formula & space group & case & theory & remark & result \\
\hline
C2H5* → C2H4* + H* on Al/Ni-terminated NiAl(110) & - & - & rev-vdW-DF2 & - & TS C···H distance (bond cleavage) 1.50 Å; TS imaginary mode frequency with a frozen slab (absolute value) 909 cm⁻¹; net charge on the adsorbate at the saddle point (Bader partitioning) -0.39 e; ZPE(TS) − ZPE(reactant state) -0.13 eV \\
gas-phase ligand-exchange reaction WF6 + SiH(CH3)3 → WHF5 + SiF(CH3)3 & - & - & PW6B95-D3(BJ)//ωB97X-D3(BJ) & not checked against measurements; part of the path wasn't followed, so the barrier may be higher & activation enthalpy ΔH‡ at 298 K for the singlet pathway from isolated reactants 72.9 kJ/mol \\
bixbyite In2O3 & Ia-3 & Cu on In's site, on the In site with 6 O neighbours at a mean 2.19 Å, net spin 2 μB at charge 0 and 1 μB at charge -1, in a metastable form at charge 0 & HISS + one-dimensional multiphonon theory with HSE06 coupling & the host also self-traps holes; from an extrapolated curve; other routes probably dominate; near or past the s-wave limit, so it only shows fast capture; such values missed their lab check badly, and real capture can be far faster & σp (direct multiphonon, 300 K, q = -1) 2e-14 cm² \\
aqueous complexation reaction [In(H2O)6]³⁺ + C3H5O3⁻ = [In(C3H5O3)(H2O)4]²⁺ + 2 H2O & - & ligand, in any protonation state: L-lactate & ωB97M-V/SMD//B3LYP-D4 with no outer waters & this method missed its lab check; the method's mean absolute error on like measurements is 8.1 log units & log K for binding at 25 °C 9.7; ΔrG° at 25 °C -55.6 kJ/mol \\